Simulation summary

At the r2SCAN+rVV10 level, tetragonal Ra2PoF2 (I4/mmm, tetragonal) shows a 6p orbital population per Po atom (occupied states) of 5.4, a centroid of the occupied Po 6p PDOS (E_VBM = 0) of -0.98 eV, a 2p orbital population per F atom (occupied states) of 5.8 and a centroid of the occupied F 2p PDOS (E_VBM = 0) of -5.22 eV.

According to DFT-r2SCAN, monoclinic SnP2O6 (stannous metaphosphate) (Cc, monoclinic) has a 5s orbital population per Sn atom (occupied states) of 1.8, a centroid of the occupied Sn 5s PDOS (E_VBM = 0) of -2.98 eV, a 5p orbital population per Sn atom (occupied states) of 1.0, a centroid of the occupied Sn 5p PDOS (E_VBM = 0) of -3.77 eV, a 3p orbital population per P atom (occupied states) of 1.1 and a centroid of the occupied P 3p PDOS (E_VBM = 0) of -6.54 eV.

According to r2SCAN shifted to the HSE06 gap, orthorhombic Y3ReO7 (C222_1, orthorhombic) has a theoretical E_onset − E_g of 0.18 eV, an absorption threshold for vertical transitions at α = 10 μm⁻¹ of 3.16 eV, an α_dir(589 nm) of 1.7 per μm and an ideal solar cell efficiency for a 0.5 μm thick absorber with direct absorption only of 15.8 %.

At the DFT-r2SCAN level, monoclinic LaGa4Am3O12 (Pm, monoclinic) shows a closest Ga–O contact distance of 1.97 angstrom, a closest Am–O contact distance of 2.36 angstrom and a closest La–O contact distance of 2.40 angstrom.

At the r2SCAN+rVV10 level, orthorhombic Cs2NaGaP2 (Ibam, orthorhombic) shows a magnitude of the Na quadrupole coupling constant of 3.54 MHz, a highest nuclear quadrupole resonance frequency of sodium of 1.81 MHz, an EFG tensor eigenvalue V_zz for Ga of 0.55 ×10²¹ V/m², a Ga-site field-gradient asymmetry parameter of 0.63, a magnitude of the Ga quadrupole coupling constant of 2.26 MHz and a highest nuclear quadrupole resonance frequency of gallium of 1.20 MHz.

At the DFT-r2SCAN level, tetragonal Ba2Au5Ga3 (P-4m2, tetragonal) shows an interband contribution to ε_2 at 0.5 eV of 47, an interband contribution to ε_2 at 0.75 eV of 43, an interband contribution to ε_2 at 1 eV of 38, an interband contribution to ε_2 at 1.25 eV of 32, an interband contribution to ε_2 at 1.5 eV of 32 and an interband contribution to ε_2 at 2 eV of 15.

According to r2SCAN+U+rVV10, tetragonal In2CrCl4 (I4/mmm, tetragonal) has an unscreened Drude plasma frequency ħω_p of 1.62 eV, a lowest of the three principal unscreened plasma energies of 0.20 eV, a lowest volume plasmon energy E_p of 13.50 eV, an interband threshold energy E_ib of 0.44 eV, an absorptance averaged over the solar spectrum in the opaque limit of 84 % and a visible light transmittance of a 10 nm film of 88 %.

According to DFT-r2SCAN, triclinic Ag13Sb2 (P-1, triclinic) has an average net Bader charge per Ag atom of 0.00 e and an average net Bader charge per Sb atom of 0.00 e.

At the r2SCAN+rVV10 level, C9H5N3S (P-1) shows an electron DOS effective mass of 5.1 m₀, an effective DOS N_c (T = 300 K) of 2.9e+20 cm^-3, an energy separation to the next conduction band of 0.16 eV, a hole effective mass m_h* of 5.7 m₀, a density of states effective mass of holes of 9.6 m₀ and a hole effective density of states (Nv) at 300 K of 7.5e+20 cm^-3.

At the DFT-r2SCAN level, CaMgSi (P-62m) shows an electron effective mass of 0.18 m₀.

At the DFT-r2SCAN level, SrCa2Pd7B2 (R-3m) shows an unscreened Drude plasma frequency ħω_p of 2.94 eV, a lowest of the three principal unscreened plasma energies of 2.46 eV, a −ε′/ε″ (633 nm) of 0.14, an absorptance averaged over the solar spectrum in the opaque limit of 41 %, a visible light transmittance of a 10 nm film of 27 % and a spectral extent of optical hyperbolicity of 0.00 eV.

According to DFT-r2SCAN, orthorhombic PtCu5Zn6 (Cmmm, orthorhombic) has an interband contribution to ε_2 at 3 eV of 9.6 and an interband contribution to ε_2 at 5 eV of 6.3.